Task: estimate the optB88-vdW result for IrAgCu₂Al₄ in P3m1 (uniaxial strain ε = +1.6% along [0001]).
Answer: density of states within about 0.2 eV of the Fermi energy 0.231 states/eV per atom

Q: What does TM give for ScAuAg in P4/mmm?
A: The density of states within about 0.2 eV of the Fermi energy is 0.394 states/eV per atom.